DFT results

FeCo3Ni12 (Amm2)
functional: DFT (PBEsol)
N(E) within ~0.4 eV of E_F: 1.215 states/eV per atom
spin polarization near E_F: -67.89 %
largest on-site spin moment: 2.798 Bohr magnetons
mixing energy relative to CoNi3 and FeNi3 in the I4/mmm structure: 2.217 meV/atom